First-principles data

With r2SCAN, we obtain for an In atom (bonded to 5 O; 3.89 Å from the defect) at an O vacancy holding two H (charge +2; as one H on metal and a hydroxyl; the missing O was bonded to 1 Ga and 3 Zn; nearest metals Zn at 1.8 Å, Zn at 1.9 Å, Zn at 2.7 Å, Ga at 3.1 Å and In at 3.4 Å) in a-InGaZnO$_4$ (remark: not checked against measurements; a learned potential made the glass; without the cell's charged background, about 0.2 eV higher per unit of positive charge; with the core hole its sign may differ) an initial-state ΔBE(In 1s) vs. the In mean in the defect-free film of 0.31 eV and an In 1s binding energy shift in the initial-state approximation, relative to the same atom without the defect of 0.00 eV.